DFT results

- AgInSn2 (space group P4/mmm, #123), +2.25% shear deformation between [100] and [001]: HISS lowest optical phonon at the zone centre (negative if imaginary) 25.74 cm⁻¹
- BaRuFeS6 (space group P-6m2, #187): GGA-PBEsol formation energy -0.66 eV/atom